First-principles data

At the HSE06//r²SCAN+rVV10 level, β-Si3N4(0001) (F: 6.0 nm⁻², NH: 6.0 nm⁻²) plus 4.0 adsorbed HF per nm² (in-plane supercell area: 1.50 nm2) (remark: a rebuilt layer, which a real surface needn't reach) shows a CBM of the slab's upper half vs. vacuum of -0.85 eV.